CdZnS2 in P3m1, (11-20) surface, 5.9 Å film by HSE06@PBE → ionization potential 6.84 eV
GaInNAs(11-20) surface in #156, d_slab = 3.6 Å by RPBE → ionization potential 5.03 eV
KI in Pm-3m, (110) surface, 12.3 Å film by PBEsol+D3 → ionization potential 5.08 eV [measured: KI (Fm-3m): ionisation energy = 7.19 eV (photoelectric threshold)]
In3P2As(100) surface in #44, d_slab = 4.2 Å by PBE → ionization potential 5.17 eV
MgZnO2, (110) film, about 8 Å thick ({100} on the underlying cubic axes) by LDA → ionization potential 4.78 eV
LiGaTe2 in R3m, (11-20) surface, 15.4 Å film by PBE → ionization potential 5.10 eV
MoSSe, phosphorus incorporated on the sulfur sublattice in a sheet, 12.5% P substitution by HSE06@PBE (remark: doubtful) → ionization potential 5.68 eV
GaAlSb2 in P3m1, (11-20) surface, 8.7 Å film by PBE → ionization potential 4.89 eV